{"formula": "gas-phase reaction Al(CH3)ClF → Al(CH3)F + Cl", "xc": "CCSD(T)//PBE0-D3(BJ)", "remark": "not checked against measurements", "reaction enthalpy at 298 K [kJ/mol]": 497.4}
{"formula": "InGaZnO4 (amorphous, low density, 5.24 g/cm³)", "case": "O atom (bonded to 2 In and 1 Ga; 2.99 Å from the defect) at an O vacancy holding one H (charge +1; as H on metal; the missing O was bonded to 1 Ga and 2 Zn; nearest metals Ga at 1.6 Å, Zn at 2.0 Å, Zn at 2.1 Å, Zn at 3.4 Å and Ga at 3.6 Å)", "xc": "HSE06 on r2SCAN geometries", "remark": "such values missed their lab check; a learned potential made the glass", "quadrupole coupling C_Q of ¹⁷O [MHz]": 5.19}
{"formula": "gas-phase ion-pair formation e⁻ + Ir(CO)(PMe3) → Ir(CO)⁻ + PMe3⁺ + e⁻", "xc": "ωB97M-V//ωB97X-D3(BJ)", "remark": "not checked against measurements; far from the other functionals; includes a large, rough spin-orbit shift", "thermochemical threshold energy at 0 K [eV]": 9.20}
{"formula": "a-TiO2 slab with 4.1 surface OH per nm²", "case": "H2 adsorbed on a full inhibitor layer of 3-hexyne (bound by hexyne + H* → C6H11*; 2.7 per nm²), at a gas pressure of 10 Pa, in a 1.46 nm² simulation cell", "xc": "transition-state theory on optB88-vdW//r2SCAN+rVV10", "remark": "r2SCAN+rVV10 missed its lab check on layers' densities and losses; one patch of a glass that a learned potential made", "log10 of the equilibrium fractional coverage by the intact molecule, ignoring reactions (250 °C)": -7.4}
{"formula": "the gas-phase reaction Y(OiPr)3 → Y(OiPr)2 + OiPr", "xc": "a collision-limit estimate on r2SCAN-D4//PBE0-D3(BJ)", "remark": "not checked against measurements", "log10 of an upper bound on the high-pressure rate constant in s⁻¹ (200 °C)": -29.8, "log10 of an upper bound on the high-pressure rate constant in s⁻¹ (300 °C)": -21.3, "log10 of an upper bound on the high-pressure rate constant in s⁻¹ (400 °C)": -15.4}
{"formula": "monoclinic HfO2", "case": "F(O)–V(O), 4-fold Hf-coordinated O site (mean distance 2.20 Å) and 3-fold Hf-coordinated O site (mean distance 2.08 Å), total magnetic moment 0 μB for q = +1 and 1 μB for q = 0", "xc": "HISS", "remark": "the host also self-traps holes; such values missed their lab check", "emission width at 0 K (hole capture at charge 0) [eV]": 0.49}
{"formula": "bond-breaking step that turns adsorbed TiF3 into adsorbed TiF2 plus fluorine adatom on N/Ti-terminated TiN(100)", "xc": "r2SCAN+rVV10//rev-vdW-DF2", "remark": "this method puts whole depositions too far uphill", "reaction energy (each species adsorbed separately) [eV]": 0.44}
{"formula": "clean (0001)-oriented α-Al2O3 surface", "case": "Cl atom (bonded to Al of the surface) of the adsorbed product of the step HfCl4 → HfCl3* + Cl*, at a coverage of 0.73/nm²", "xc": "r2SCAN on r2SCAN+rVV10 geometries", "remark": "the product may have lower forms", "Bader charge of Cl (ground state) [e]": -0.83, "Bader charge of Cl (with the core hole, counting its charge) [e]": 0.04, "adsorbate's gain of Bader electrons with the core hole (which overstates the charge transfer)": 0.14}
{"formula": "amorphous In-Zn oxide (In:Zn = 1:1)", "case": "Zn atom (bonded to 4 O; 3.02 Å from the defect) at an O vacancy (charge 0; the missing O was bonded to 1 In and 3 Zn; nearest metals Zn at 1.4 Å, Zn at 1.8 Å, Zn at 1.9 Å, In at 2.3 Å and Zn at 3.0 Å)", "xc": "LAK on r2SCAN geometries", "remark": "such values missed their lab check; a learned potential made the glass", "quadrupole coupling C_Q of ⁶⁷Zn [MHz]": 23.2}
{"formula": "anatase polymorph of TiO2 with 1 Ga and 1 Sb incorporated substitutionally at Ti sites for every 8 formula units", "case": "lowest-energy configuration found, relaxed to zero stress, space group P-42m, parent anatase axes with a ≤ b", "xc": "PBEsol on r2SCAN+rVV10 geometries", "remark": "this method missed its lab check", "optical permittivity along a": 6.11, "optical permittivity along b": 6.11, "optical permittivity along c": 5.68}
{"formula": "gas-phase EI fragmentation TeO2F2 + e⁻ → [TeOF2]⁺ + O + 2e⁻", "xc": "B2GP-PLYP-D3(BJ)//ωB97X-D3(BJ)", "remark": "not checked against measurements", "thermochemical threshold energy at 0 K [eV]": 12.93}
{"formula": "wurtzite GaN", "sg": "P63mc", "case": "Sn on Ga's site next to interstitial H, charge 0, Cs symmetry, local vibrational mode: the 3rd highest of 3", "xc": "r2SCAN", "harmonic wavenumber [cm-1]": 1186, "harmonic wavenumber (72-site cell, one k-point) [cm-1]": 1185, "harmonic wavenumber (D in place of the defect's H) [cm-1]": 881}
{"formula": "RhCl(CO)2 adsorbed on Al/Rh-terminated RhAl(110)", "xc": "optB88-vdW//rev-vdW-DF2", "remark": "the same calculation in rev-vdW-DF2 missed its lab check; some starts fell apart, so it may be short-lived", "adsorption energy (negative if bound) [eV]": -3.29, "formation energy (against Rh(s), CH4(g), H2O(g), HCl(g) and H2(g)) [eV]": 1.50}
{"formula": "orthorhombic La-Pd-Ga compound LaPd2Ga", "sg": "Pnma", "case": "crystal structure from r²SCAN, lattice constants ordered c < b < a", "xc": "HSE06 + Boltzmann transport with a constant mean free path", "remark": "the same calculation in r2SCAN missed its lab check; a component's sign depends on the scattering that is assumed", "ordinary weak-field Hall coefficient at 295 K (negative if electron-like) (field along a) [×10⁻¹⁰ m³/C]": 3.52, "ordinary weak-field Hall coefficient at 295 K (negative if electron-like) (field along b) [×10⁻¹⁰ m³/C]": -1.47, "ordinary weak-field Hall coefficient at 295 K (negative if electron-like) (field along c) [×10⁻¹⁰ m³/C]": 1.72, "ordinary weak-field Hall coefficient at 295 K (negative if electron-like) (averaged over directions) [×10⁻¹⁰ m³/C]": 1.26}
{"formula": "amorphous SiO2 surface with OH at an areal density of 4.1 nm⁻²", "case": "Cl atom (in Cl3Ta; bonded to Ta; accepting an H bond from O; Cl-Ta 2.33 Å; one of 2 alike) of the adsorbed product of the step O-H* + O-TaCl4* → (O)2TaCl3* + HCl (earlier: TaCl5 binds at O-H and loses Cl as HCl), at a coverage of 0.69/nm²", "xc": "PBEsol ΔSCF on r2SCAN+rVV10 geometries", "remark": "its lab check passed, but had no case like this; one small patch, and a learned potential made the glass; the surface is metastable, as it has a lower form; the product may have lower forms", "core-level Cl 2p3/2 binding energy (from the vacuum level of the adsorbate-free surface, calibrated to one measured line) [eV]": 205.46}
{"formula": "Cl substituting for Ni at the coincidence interface of Pnma NiSi(010) with Ta-terminated WC-type TaN(0001)", "case": "most favorable segregation site, 1 solute per 1.42 nm², supercell with 5:19 surface cells, rotation angle 7.4°, in-plane strains in TaN of 3.5% and -3%", "xc": "r2SCAN", "remark": "an idealized interface, with no sites tried inside the TaN", "shortest Cl-Ta distance from the solute [Å]": 2.36, "shortest Cl-Ni distance from the solute [Å]": 2.50, "shortest Cl-Si distance from the solute [Å]": 2.78, "shortest Cl-N distance from the solute [Å]": 3.08, "Bader charge of the Cl solute [e]": -0.79, "Voronoi volume of the Cl solute [Å³]": 15.1}